First-principles data

crystal  system  functional  remark  In 3d core-level binding energy shift relative to the In average in the defect-free film [eV]
amorphous InGaZnO4 of low density (5.24 g/cm³)  In atom (with a share of the trapped electrons; neighbours O at 2.06 and 2.15 Å; H at 1.89 Å; nearest metal In at 2.76 Å; 1.55 Å from the defect) at an O vacancy holding one H (charge -1; as H on metal; the missing O was bonded to 2 In and 2 Zn; nearest metals In at 1.5 Å, In at 2.1 Å, Zn at 2.5 Å, Zn at 2.6 Å and Ga at 3.9 Å)  HSE06 ΔSCF on r²SCAN geometries  not checked against measurements; a learned potential made the glass; metals trap two of the electrons, and in HSE06 such forms are almost never as stable as charge +1; without the cell's charged background, about 0.2 eV higher per unit of positive charge  0.48
amorphous In-Ga-Zn oxide (In:Ga:Zn = 3:1:2)  In atom (neighbours O at 2.13, 2.22, 2.24, 2.27 and 2.48 Å; H at 1.74 Å; nearest metal Zn at 3.16 Å; 1.74 Å from the defect) at interstitial H (charge -1; as H on metal; nearest metals In at 1.7 Å, In at 3.1 Å, In at 3.3 Å, Ga at 3.6 Å and Zn at 3.7 Å)  HSE06 ΔSCF on r²SCAN geometries  not checked against measurements; a learned potential made the glass; usually not the lowest form at this charge; without the cell's charged background, about 0.2 eV higher per unit of positive charge  -0.24